Simulation summary

the hydrolysis of Si(NH₂)(OH)₂-OSiH₃ (a SiON cluster model) at the Si-O bond by liquid water (microsolvated by 3 additional waters, in pure water, associative channel) was studied in r²SCAN-D4/SMD//B3LYP-D4 (remark: this method missed its lab check), where its relative Gibbs energy of the pre-reactive complex (25 °C, separated reactants as zero) equals 1.7 kJ/mol, its Gibbs energy change at 25 °C on going from the separated reactants to transition state 1 (Si-O formation accompanied by 2 H transfers) equals 38.1 kJ/mol, its free energy of the adduct intermediate relative to the isolated reactants at 25 °C equals -16.7 kJ/mol, its Gibbs free energy change ΔG on going from the separated reactants to the second TS (Si–O scission) at 25 °C equals 44.1 kJ/mol and its relative free energy of the product complex (PC) at 25 °C, with the sum of the isolated reactants set to zero equals 3.3 kJ/mol.